Calculated properties

We ran r2SCAN+rVV10 on a surface Si atom (bonded to 4 Ni and Si, and to Pt of the adsorbate; 0.1 Å above the adsorbate-free surface's top heavy atom) beside reacted Pt(MeCp)Me3 (split into C2H6Pt (on Ni and Si), C6H7 (on Ni and Si) and CH3 (on Si)) on clean NiSi(010) (Pnma setting, b the shortest axis) (areal coverage of 0.89 per square nanometer) (remark: the thin slab distorts; the surface is metastable, as it has a lower form; other products may be lower) and found that its shortest bond length Si-Ni is 2.28 Å, its longest bond length Si-Ni is 2.46 Å, its bond length Si-Si is 2.51 Å and its bond length Si-Pt (to the adsorbate) is 2.37 Å.